DFT results

[PBEsol + Landauer transport] O-containing symmetric tilt CSL boundary Σ13 (431)[-111] in fcc-Cu, occupying Cu lattice sites, 3.07 solutes per nm² (remark: the same calculation in r2SCAN missed its lab check on pure metals' clean boundaries; may not be converged): excess specific resistance relative to the clean boundary = 0.476 fΩ m², areal resistance = 0.617 fΩ m², average reflection probability R = 41.7 %, G/A (Landauer) = 0.6751 ×10¹⁵ S/m²
[PBEsol + Landauer transport] N at the symmetric Σ3 (111)[1-10] tilt GB in body-centered cubic Mo, solute in interstitial positions, 1.45 per nm² of boundary area (remark: the same calculation in r2SCAN missed its lab check on pure metals' clean boundaries; may not be converged): excess specific resistance relative to the clean boundary = 0.043 fΩ m², areal resistance = 0.813 fΩ m², average reflection probability R = 50.4 %, G/A (Landauer) = 0.6207 ×10¹⁵ S/m²
[LAK + Landauer transport] Al solute at the (11-22)[1-100] STGB in hcp Ru, occupying Ru lattice sites, 4.23 solutes per nm² (remark: the same calculation in r2SCAN missed its lab check on pure metals' clean boundaries; may not be converged): excess specific resistance relative to the clean boundary = 0.238 fΩ m², areal resistance = 0.632 fΩ m², average reflection probability R = 51.6 %, G/A (Landauer) = 0.8161 ×10¹⁵ S/m²
[LAK + Landauer transport] Mo substituting for Al at the Σ5 (310)[001] symmetric tilt grain boundary in CsCl-type RuAl, 1.18 solute atoms per nm² (remark: the same calculation in r2SCAN missed its lab check on pure metals' clean boundaries; the solute hardly binds there; the solute's site lies off the boundary plane; may not be converged): excess specific resistance relative to the clean boundary = 0.030 fΩ m², areal resistance = 2.59 fΩ m², average reflection probability R = 77.1 %, G/A (Landauer) = 0.2973 ×10¹⁵ S/m²